LiAl5O2N4 (P2/m, no. 10) was studied in HSE06 hybrid DFT, where its calculated band gap Eg equals 5.33 eV.
Within r2SCAN+U+rVV10, CrICl (Cm) is found to have a net magnetic moment μ of 0.00 μB/atom.